DFT results

| Formula | Space group | Case | Theory | Remark | Result |
|---|---|---|---|---|---|
| the sublimation 1/2 Ga2(C2H7N2)2H4(s) → GaC2H9N2(g) (C2H7N2 has SMILES CN(C)[NH-]) | - | molecular crystal, space group Cc, 2 formula units per primitive cell | rev-vdW-DF2 | this method missed its lab check on differences between like compounds | change in zero-point energy on sublimation -8.1 kJ/mol |
| β-Si3N4 | P63/m | N on Si's site, charge -3, C1 symmetry, local vibrational mode: the only one found about its light atoms, in a phonon gap | RPBE at r2SCAN's lattice | its lab check passed, but had no case like this; further local modes may be missing; may lie within the host's longitudinal optical band | harmonic wavenumber 771 cm-1 |
| α-Al2O3 | R-3c | As on O's site, charge 0, spin 1/2, about C2 symmetry, nucleus: Al with 5 O at 1.76 to 2.17 Å and 1 As at 2.15 Å, 2.15 Å from the atom with the most spin, mean of 2 alike | PBEsol on HSE06 geometries | - | quadrupole coupling eQVzz/h of ²⁷Al -18.1 MHz; net spin on the atom (in its Voronoi cell) 0.007 electrons |
| wurtzite Al0.75Sc0.25N in which Mg replaces 12.5% of the cations and 4.17% of the N sites are left vacant for charge compensation | - | unstressed, one Al30Sc12Mg6N46 SQS, uniform polarity inversion across the flat-layer hexagonal state | DFT (PBEsol) | - | spontaneous polarization (half the charge switched along c) 96.4 μC/cm² |
| vacancy-compensated Y-doped Pca2₁ Hf0.5Zr0.5O2, Y on 18.8% of cation sites and vacancies on 4.69% of O sites | - | at zero stress, single quasirandom Hf13Zr13Y6O61 supercell without domain walls, tensor axes: 1 long axis, 3 along P (P = 0 in fluorite) | r2SCAN meta-GGA | not checked against measurements; the polar phase is strongly distorted; a more distorted form of the stress-free polar phase is lower | piezoelectric constant d31 0.1 pm/V; piezoelectric constant d32 -1.7 pm/V; piezoelectric constant d15 1.2 pm/V; piezoelectric constant d24 9.7 pm/V |
| Mo (110), bare | - | reaction Mo(NtBu)2(NMe2)2 → Mo(NtBu)2(NMe2)* + NMe2* (Mo(NtBu)2(NMe2)2 = bis(tert-butylimido)bis(dimethylamido)molybdenum) at a full inhibitor layer of aniline (bound by aniline → C6H6N* + ½ H2; 2.6 per nm²), supercell area 1.54 nm², p_gas = 10 Pa | transition-state theory on optB88-vdW//r2SCAN+rVV10 | not checked against measurements; from a constrained structure, not a true saddle; with estimated vibrations | log10 of the rate constant of the reaction from the adsorbed state in s⁻¹ (250 °C) -22.2 |
| gas-phase reaction Ti(NH2)3(NMe2) → Ti(NH2)2(NMe2) + NH2 | - | - | ωB97M-V//PBE0-D3(BJ) | not checked against measurements | bond dissociation enthalpy at 298 K 350.3 kJ/mol; Gibbs energy of reaction at 298 K and 1 bar 303 kJ/mol; Gibbs energy of reaction at 500 K and 1 bar 270 kJ/mol; Gibbs energy of reaction at 700 K and 1 bar 239 kJ/mol |
| N-precovered Rh(111) (4.0 N per nm²) with adsorbed CHCHC | - | A = 1.01 nm² | rev-vdW-DF2 | - | shortest bond from adsorbate C to surface Rh 1.95 Å; C-C bond length within the adsorbate 1.43 Å; C-H bond length within the adsorbate 1.10 Å |
| CaPtP | Pmc21 | a < c < b | r2SCAN meta-GGA | - | lattice constant a 4.354 Å; lattice constant b 8.323 Å; lattice constant c 6.532 Å |
| a-SiOC (9 at.% C, H-free, Si42C10O64 supercell) | - | one N2 molecule, at the minimum-energy site of one simulation cell, centre 3.27 Å from the closest atom of the guest-free glass, closest contact N···O = 3.07 Å | r2SCAN+rVV10 | not checked against measurements; the glass is a bond-switching model; for the intact gas, which may also react with the glass | solution energy (from the free gas, negative if bound) -0.28 eV; zero-point correction to the solution energy 0.02 eV |
| Pca2_1 HfO2 (011) slab in vacuum (8 cation layers) | - | clean slab at +1.5% equibiaxial strain, polar axis along [001] | LDA on r2SCAN+rVV10 geometries | not checked against measurements; it may have no barrier to the lower form; only metastable | vacuum level at the polarization's positive face minus that at its negative face -1.55 eV |
| LaZn5 | P6/mmm | r2SCAN structure | HSE06 hybrid DFT | - | mean Fermi velocity 7.21 ×10⁵ m/s |